Simulation summary

r2SCAN run on Ru2ScSb (Fm-3m, cubic), 121Sb Mössbauer parameters finished: isomer shift against InSb (Sb) = 3.62 mm/s, quadrupole coupling (Sb) = 0.00 mm/s
r2SCAN run on Rb5SbO5 (C2/c), 121Sb Mössbauer spectrum finished: isomer shift against InSb (Sb) = 6.58 mm/s, quadrupole coupling (Sb) = 1.47 mm/s, field gradient Vzz (Sb) = -3.36 ×10²¹ V/m², field gradient's asymmetry (Sb) = 0.65
r2SCAN run on Rh2SiSb (P21/m, monoclinic), 121Sb Mössbauer parameters finished: isomer shift against InSb (Sb) = 0.95 mm/s, quadrupole coupling (Sb) = 5.65 mm/s, field gradient Vzz (Sb) = 12.9 ×10²¹ V/m², field gradient's asymmetry (Sb) = 0.99
r2SCAN run on CmMnSbO (P4/nmm, tetragonal), 121Sb Mössbauer parameters finished: isomer shift against InSb (Sb) = 1.23 mm/s, quadrupole coupling (Sb) = 1.30 mm/s, field gradient Vzz (Sb) = -2.96 ×10²¹ V/m², field gradient's asymmetry (Sb) = 0.12
r2SCAN run on FeZr2Sb (P21/m, monoclinic), 121Sb Mössbauer parameters finished: isomer shift against InSb (Sb) = 2.11 mm/s, quadrupole coupling (Sb) = -1.06 mm/s, field gradient Vzz (Sb) = 2.42 ×10²¹ V/m², field gradient's asymmetry (Sb) = 0.83
r2SCAN+rVV10 run on ordered BaPdSb0.5As0.5 (P-6m2, hexagonal), 121Sb Mössbauer parameters finished: isomer shift against InSb (Sb) = 1.31 mm/s, quadrupole coupling (Sb) = 6.55 mm/s, field gradient Vzz (Sb) = -14.9 ×10²¹ V/m², field gradient's asymmetry (Sb) = 0.00
r2SCAN run on Rh3Mg2Sb (Cmmm, orthorhombic), 121Sb Mössbauer parameters finished: isomer shift against InSb (Sb) = 3.44 mm/s, quadrupole coupling (Sb) = -0.80 mm/s, field gradient Vzz (Sb) = 1.82 ×10²¹ V/m², field gradient's asymmetry (Sb) = 0.79
r2SCAN+rVV10 run on CsCdSbS3 (P21/m), 121Sb Mössbauer spectrum finished: isomer shift against InSb (Sb) = -6.93 mm/s, quadrupole coupling (Sb) = 9.71 mm/s, field gradient Vzz (Sb) = -22.1 ×10²¹ V/m², field gradient's asymmetry (Sb) = 0.05